formula; symmetry; functional; minimum optical phonon frequency ω_min at the Γ point (imaginary modes negative) [cm-1]
ScInO3; #148; SevenNet-l3i5 (machine-learned potential); 131.7